Computed values

Crystal; System; Functional; Remark; Total electron-impact ionization cross section at 50 eV [Å²]; Total electron-impact ionization cross section at 70 eV [Å²]; Total electron-impact ionization cross section at 100 eV [Å²]; Total electron-impact ionization cross section at 200 eV [Å²]; Total electron-impact ionization cross section at 500 eV [Å²]; Total electron-impact ionization cross section at 1000 eV [Å²]
gaseous Mo(CO)3(PH3); name: tricarbonyl(phosphine)molybdenum; binary-encounter-Bethe (BEB) theory on G0W0 levels//ωB97X-D3(BJ); not checked against measurements; 20.0; 21.2; 20.7; 16.7; 9.97; 6.08